Computed values

4H-silicon carbide (P6₃mc, #186), Si_C–Mg_Si center, on the quasi-cubic site of C and the quasi-cubic site of Si, net spin 1 μB at charge +3 and 2 μB at charge +2
functional: r2SCAN meta-GGA
remark: it has rearranged away from the named sites; one charge is never the lowest (negative U); such energies were too low in their lab check
vertical emission energy for radiative capture of an electron by the defect in charge state +3: 1.10 eV
vertical optical transition energy for electron ionization at q = +2: 2.20 eV
vertical emission energy for radiative hole capture at charge state +2: 0.41 eV
vertical absorption energy for exciting a valence band electron to the defect at charge +3: 1.51 eV

the reaction CH3CH2I* → C2H5* + I* on Mo(110) precovered with 10.7 CO per nm², 1.12 nm² cell
functional: optB88-vdW//rev-vdW-DF2
remark: the same calculation in rev-vdW-DF2 missed its lab check on clean surfaces' barriers
forward activation barrier from the adsorbed reactant: 0.99 eV
E_a,rev (from separately adsorbed products): 1.58 eV
apparent activation energy relative to the gas-phase reactant: 0.64 eV
difference in gas-referenced transition-state energy between the covered and clean surfaces (covered − clean): 1.78 eV

niobium trialuminide (I4/mmm, #139), vanadium at the aluminum position, lowest-energy inequivalent site
functional: RPBE on r2SCAN geometries
remark: not checked against measurements
solution energy of V relative to bulk V and bulk Al: 1.25 eV

rhombohedral molybdenum disulfide, Cr_Mo
functional: DD-RSH-CAM
remark: this method missed its lab check on levels
emission linewidth at 300 K for hole capture by the -1 charge state: 0.20 eV

h-BN (P63/mmc), C on N's site next to C on N's site, at the measured lattice, charge +1, spin 1/2, about C2v symmetry, nucleus: B with 3 N at 1.44 Å, 3.9 Å from the atom with the most spin
functional: r2SCAN on HSE06 geometries
remark: in a test radical the isotropic part was over 25% off the all-electron value
a_iso(¹¹B): -4.91 MHz
A_dip(¹¹B) (A∥ = A_iso + 2A_dip): 0.80 MHz

an In dangling bond (backed by two As and one O) near the interface of HfO2 on In-terminated InAs(001), 0.3 Å into the InAs from interface 1, the upper cation-terminated (001) face of InAs against HfO2, total charge 0, reaction: among the atoms of In• + HF, a step that breaks As-In and F-H and forms As-H
functional: HSE06 hybrid DFT
remark: one path at one site in one model; the start was held apart, and is no minimum; the path dips below its start; not checked against measurements
energy of reaction (final minus initial state): -0.37 eV

gaseous Mg(OH)(acac)⁻, doublet, anion of: (acetylacetonato)(hydroxo)magnesium
functional: ωB97X-D3(BJ)
vibrational zero-point energy: 3.337 eV

monoclinic hafnium oxide, Cuᵢ–Zr_Hf center, charge 0, spin 1/2, about C1 symmetry, nucleus: Hf with 7 O at 2.07 to 2.27 Å and 1 Cu at 2.72 Å, 3.39 Å from the atom with the most spin
functional: r2SCAN on HSE06 geometries
remark: hardly checked against measurements for such a metal; this charge is never the stable one; the isotropic part lacks core polarization
¹⁷⁷Hf Fermi contact hyperfine interaction: -11.2 MHz
¹⁷⁷Hf dipolar HFC A_dip (A∥ = A_iso + 2A_dip): 2.39 MHz

Co(CH2CHCH2)(CO)3 adsorbed on Co/Si-terminated CoSi(100) precovered with 20.5 Co per nm², 1.56 nm² cell
functional: optB88-vdW//rev-vdW-DF2
remark: the same calculation in rev-vdW-DF2 missed its lab check on clean surfaces; an adsorbed state may be short-lived; it may split as it lands
adsorption energy, with more negative values meaning stronger binding: -3.88 eV

aqueous cleavage of the Si-O bond of Si-OH at a corner of the cube Si8O12, whose other corners bear H (a cluster model of SiO2) by H3PO4, 3 additional explicit H₂O, etchant at 1 mol L⁻¹, associative reaction path
functional: ωB97M-V/SMD//B3LYP-D4
remark: this method missed its lab check; the change with temperature is unreliable; a structure keeps a stray imaginary mode; the vibrations don't confirm a saddle
ΔG‡ at 80 °C (maximum rise in G from the reactants or any prior minimum): 93.0 kJ mol⁻¹
log₁₀(k_TST/s⁻¹) per bond (80 °C, [etchant] = 1 M): -0.9
ΔG‡ at 160 °C (maximum rise in G from the reactants or any prior minimum): 112.3 kJ mol⁻¹
log₁₀(k_TST/s⁻¹) per bond (160 °C, [etchant] = 1 M): -0.6

rhodium (Fm3̄m, #225), vacancy-assisted antimony migration, replacing rhodium, with a rhodium-site vacancy as its partner
functional: RPBE on r2SCAN geometries
remark: the same calculation in r2SCAN missed its lab check on differences between solutes
activation energy for diffusion including vacancy formation, thermal equilibrium vacancies: 3.11 eV
E_a for diffusion at constant c_v: 1.36 eV

HfSe₂/In₂S₃ heterobilayer with polar α-In₂Se₃-type In₂S₃, 1×1 HfSe₂ on the octahedral side of a 1×1 polar layer, the latter strained to match with its dipole pointing away from the interface
functional: r2SCAN+rVV10
remark: not checked against measurements
change in electrostatic potential from the vacuum below to the vacuum above: -1.615 V

Mo(NH)(CO)₄_ads → Mo(NH)(CO)₃_ads + CO_ads on Mo₂N(001) (β phase, Mo/N surface termination)
functional: harmonic transition-state theory on RPBE//rev-vdW-DF2
remark: an earlier saddle may be higher
log10 of the forward rate constant in s⁻¹ at 200 °C: 9.3
log10 of the forward rate constant in s⁻¹ at 300 °C: 9.8
log10 of the forward rate constant in s⁻¹ at 400 °C: 10.2
300 °C reverse rate constant per site at unit coverages, log10(k/s⁻¹): 7.9

β-Si₃N₄(101̄0) with NH₂ and NH coverages of 4.5 and 4.5 nm⁻², band of the rock of CH3 bonded to N (mixed with the antisymmetric N-C stretch of CH3 bonded to N; the 3rd highest in wavenumber of 3 such; 6 modes per cell) at the reacting site after the step N-H* + Hf(NMe2)4 → N-Hf(NMe2)3* + HNMe2, A_cell = 1.3 nm²
functional: DFT (PBEsol)
remark: not checked against measurements; the product may have lower forms; rough, from few k-points
in-plane IR intensity per cell (x + y): 22 km/mol

tungsten trioxide (P2₁/c, #14), Mn_W
functional: r2SCAN meta-GGA
closest manganese–oxygen distance, charge state -2: 1.77 Å
displacement of Mn from the lattice site in charge state -2: 0.07 Å
closest manganese–oxygen distance, charge state -4: 1.78 Å
displacement of Mn from the lattice site in charge state -4: 0.10 Å

V_Ga near the interface of SiO₂ on polar Al₀.₂₅Ga₀.₇₅N surfaces, 0.8 Å into the Al0.25Ga0.75N from interface 1, the metal face, (0001), of Al0.25Ga0.75N against SiO2, at a site bonded to 3 N + 1 O
functional: HISS
remark: one site in one model; includes a wider rearrangement of the stack; not converged with the cell's size; the same calculation in HSE06 missed its lab check
effective correlation energy U_eff at charge state 0: -0.18 eV
effective correlation energy U_eff at charge state -1: -0.22 eV
effective correlation energy U_eff at charge state -2: 0.86 eV

alpha-quartz silica, Liᵢ–Al_Si center, charge +1, spin 1/2, about C1 symmetry, nucleus: Li with 4 O at 1.93 to 2.00 Å, 1 Al at 2.58 Å and 1 Si at 2.59 Å, part of the defect, 3.8 Å from the atom with the most spin
functional: HSE06 hybrid DFT
remark: HSE06, which gave the structure, may spread the hole too far
smallest-magnitude principal component of the ⁷Li HFC tensor: 0.59 MHz
A(⁷Li) principal value (middle in magnitude): -0.76 MHz
largest-magnitude principal value of the ⁷Li hyperfine tensor: -1.20 MHz

PtAl2 (Fm-3m), fluorite-type structure, under a constant hydrostatic tension of 2 GPa, in shear on (001) along [110], other stresses relaxed, stress and strain counted from the hydrostatic state
functional: r2SCAN meta-GGA
shear component of the Cauchy stress at an imposed shear strain of 1.4%: 0.71 GPa
shear component of the Cauchy stress at an imposed shear strain of 3.5%: 1.68 GPa
shear component of the Cauchy stress at an imposed shear strain of 7%: 3.43 GPa
shear component of the Cauchy stress at an imposed shear strain of 10.5%: 5.06 GPa

ZrSSe (S-Zr-Se from the bottom) on HfSe₂ bilayer sliding from AbC AcB to AbC BaC stacking, site letters run upward, cations lowercase and anions uppercase, layers constrained to equal in-plane lattice constants
functional: rev-vdW-DF2
remark: not checked against measurements; sensitive to the choice of valence shells
areal interlayer binding energy of the AbC BaC stacked bilayer: 18.25 meV/Å²
E_b for sliding out of AbC BaC stacking: 14.20 meV per unit cell
areal sliding energy barrier out of AbC BaC stacking: 1.182 meV/Å²
E_b for sliding out of AbC AcB stacking: 10.40 meV per unit cell
peak shear stress τ_max, sliding from the AbC BaC stacking: 261 MPa

H loss from Si₃H₈* to give SiH₃SiHSiH₃* and H* on the Si-terminated (112) facet of tetragonal-phase MoSi₂ already carrying 8.1 Cl adatoms per nm², lateral cell area: 1.24 nm²
functional: harmonic transition-state theory on r2SCAN+rVV10//rev-vdW-DF2
remark: the same calculation in rev-vdW-DF2 missed its lab check on clean surfaces' barriers; the surface itself rearranges; the layer has a lower arrangement that the search missed; the layer rearranges into a higher form than its reference, and a lower one may exist; may include a further rebuilding of the surface
log10 of the forward rate constant in s⁻¹ at 200 °C: -9.0
log10 of the forward rate constant in s⁻¹ at 300 °C: -5.4
log10 of the forward rate constant in s⁻¹ at 400 °C: -2.8

wurtzite Zn0.67Mg0.33O with Sc on 12.5% of the cation sites and compensating vacancies on 6.25% of the cation sites, stress-free, one quasi-random Zn23Mg16Sc6O48 cell
functional: r2SCAN+rVV10
remark: not checked against measurements
longitudinal bulk acoustic wave velocity along the c axis, open circuit: 5.59 km/s

(111) surface of germanium with one H atop every top-layer Ge atom, etch step (*Ge)GeI3 + I(g) → *Ge• + GeI4(g) (I• breaking the last Ge-Ge back bond), A = 1.25 nm² per surface cell
functional: r2SCAN+rVV10
remark: other bonds change too; without the halogen atom's spin-orbit coupling
ZPE correction to the transition-state energy (vs. separated reactants): 0.00 eV

CdMg₃Te₄ (P4̄3m, #215), P_Mg, alloy with ordered site occupancies
functional: DD-RSH-CAM
closest phosphorus–cadmium distance, charge state -3: 2.47 Å
displacement of P from the lattice site in charge state -3: 2.86 Å

CoAl(110)/w-AlN(0001)/CoAl(110) heterostructure under short-circuit boundary conditions, 8 cation planes thick, CsCl-type CoAl strained to fit the film, abrupt single-domain model, polarized from bottom to top, with one N vacancy in the outermost layer at the bottom interface, one per 42 Å², neutral cell, planes counted from the interface that the polarization points away from
functional: r2SCAN+rVV10
remark: not checked against measurements
Fermi-level-referenced band shift from the defect at cation plane 1: -0.44 eV
Fermi-level-referenced band shift from the defect at cation plane 2: -0.30 eV
Fermi-level-referenced band shift from the defect at cation plane 3: -0.24 eV
Fermi-level-referenced band shift from the defect at cation plane 4: -0.20 eV
Fermi-level-referenced band shift from the defect at cation plane 5: -0.15 eV
Fermi-level-referenced band shift from the defect at cation plane 6: -0.11 eV